Simulation summary

crystal; symmetry; case; theory; remark; computed bandgap [eV]
HfVWN3 (hafnium vanadium tungsten nitride); No. 156; at 4.5 gigapascals; PBE; doubtful: the cell's symmetry or starting geometry may have kept it from a lower structure; 0.00
Ge7Si; Amm2; -; PBE; -; 0.00